Crystal	Case	Theory	Ionisation energy [eV]
zincblende BP	(110) face, 6.4-Å-thick slab	PBEsol	5.8